Calculated properties

* NbPtS₄ (No. 10): GFN1-xTB (tight binding) (remark: doubtful: it relaxed to a cell whose proportions differ from the given one's by over 8%) density of states within about 0.2 eV of the Fermi level 0.898 states/eV per atom
* CoMnScV (No. 99): DFT (r2SCAN) (remark: doubtful) density of states within about 0.2 eV of the Fermi level 0.348 states/eV per atom